Computed values

At the r2SCAN meta-GGA level, a Ga atom (bonded to 4 O at 1.78 to 1.90 Å) in a-InGaZnO4 obtained at a quenching rate of 270 K ps⁻¹ (sample 8, generated by quenching, no defect introduced) (remark: such values missed their lab check; a learned potential made the glass) shows a ⁷¹Ga QCC (C_Q) of 24.8 MHz and an electric field gradient asymmetry parameter of 0.75.

According to HSE06 on r2SCAN geometries, a Ga atom (bonded to 5 O at 1.89 to 2.00 Å) in Ga2O3 in the amorphous state (sample 1, generated by quenching, no defect introduced) (remark: such values missed their lab check; a learned potential made the glass) has a ⁷¹Ga QCC (C_Q) of 18.8 MHz.

According to HSE06 on r2SCAN geometries, a Ga atom (bonded to 5 O at 1.85 to 2.09 Å) (the higher in coupling of 2 such) in amorphous In-Ga-Zn oxide (In:Ga:Zn = 1:2:1) (defect-free, quenched sample 2) (remark: such values missed their lab check; a learned potential made the glass) has a ⁷¹Ga QCC (C_Q) of 13.1 MHz.

According to HSE06 on r2SCAN geometries, a Ga atom (bonded to 4 O; 3.78 Å from the defect) (the lower in coupling of 2 such) at an O vacancy (charge 0; the missing O was bonded to 3 Ga; nearest metals Ga at 1.4 Å, Ga at 1.6 Å, Ga at 2.3 Å, Zn at 3.2 Å and Ga at 3.3 Å) in amorphous Ga-Zn mixed oxide with a molar Ga-to-Zn ratio of 2:1 (remark: such values missed their lab check; a learned potential made the glass) has a ⁷¹Ga QCC (C_Q) of 19.9 MHz.

According to LAK on r2SCAN geometries, a Ga atom (bonded to 4 O; 2.89 Å from the defect) at an O vacancy holding one H (charge +1; as H on metal; the missing O was bonded to 1 In and 2 Ga; nearest metals Ga at 1.8 Å, In at 2.2 Å, Ga at 2.9 Å, Ga at 3.4 Å and Ga at 3.6 Å) in amorphous InGaZnO_x (In/Ga/Zn molar ratio 2/3/1) (remark: such values missed their lab check; a learned potential made the glass; includes a lasting rearrangement of the glass) has a ⁷¹Ga QCC (C_Q) of -14.1 MHz.

According to LAK on r2SCAN geometries, a Ga atom (bonded to 4 O; 2.42 Å from the defect) at interstitial H (charge -1; as H on metal; nearest metals Ga at 1.6 Å, Ga at 2.4 Å, In at 2.4 Å, Zn at 2.5 Å and Zn at 3.2 Å) in amorphous In-Ga-Zn oxide (In:Ga:Zn = 1:1:2) (remark: such values missed their lab check; a learned potential made the glass; usually not the lowest form at this charge) has a ⁷¹Ga QCC (C_Q) of -15.0 MHz.

According to LAK on r2SCAN geometries, a Ga atom (bonded to 4 O; 2.38 Å from the defect) at an O vacancy (charge +2; the missing O was bonded to 2 In and 1 Ga; nearest metals Ga at 2.0 Å, Ga at 2.4 Å, In at 2.4 Å, In at 3.0 Å and Ga at 3.0 Å) in amorphous InGaZnO_x (In/Ga/Zn molar ratio 1/3/2) (remark: such values missed their lab check; a learned potential made the glass; includes a lasting rearrangement of the glass) has a ⁷¹Ga QCC (C_Q) of 20.6 MHz.

At the r2SCAN meta-GGA level, a Ga atom (bonded to 4 O; to 5 O without the defect; 3.24 Å from the defect) at interstitial H (charge -1; as H on metal; nearest metals In at 1.8 Å, Zn at 1.9 Å, Zn at 1.9 Å, Zn at 2.3 Å and Ga at 3.2 Å) in amorphous InGaZnO_x (In/Ga/Zn molar ratio 2/1/1) (remark: such values missed their lab check; a learned potential made the glass; usually not the lowest form at this charge) shows a ⁷¹Ga QCC (C_Q) of 15.1 MHz and an electric field gradient asymmetry parameter of 0.38.